Simulation summary

[B3LYP] Ca2NI (P63/mmc): computed E_g = 3.90 eV
[GGA-PBEsol] Li2GeS3 (Cc) (remark: doubtful): effective mass of electrons = 1.15 m_0
[GFN1-xTB (tight binding)] Sn3Si7 (I-4m2), 1.5 GPa (remark: without LO-TO splitting): ω_max(Γ) = 455 1/cm
[r²SCAN] Cr2MoSi (Ama2): density = 7.612 g/cm3, mean distance to the closest neighbouring atom = 2.363 angstrom, a = 4.605 angstrom, cell length b = 6.573 angstrom, lattice parameter c = 6.574 angstrom, mean interatomic distance between molybdenum and its 14 nearest neighbouring atoms = 2.698 angstrom